amorphous In-Zn oxide (In:Zn = 1:5), Zn atom (with a share of the trapped electrons; neighbours O at 1.98 and 1.99 Å; nearest metal Zn at 2.36 Å; 1.65 Å from the defect) at an O vacancy (charge 0; the missing O was bonded to 1 In and 3 Zn; nearest metals Zn at 1.6 Å, Zn at 2.1 Å, Zn at 2.3 Å, In at 2.6 Å and Zn at 3.3 Å) by DFT (r2SCAN) (remark: a learned potential made the glass) => increase in s-electron count within the atomic sphere relative to the same atom without the defect 0.14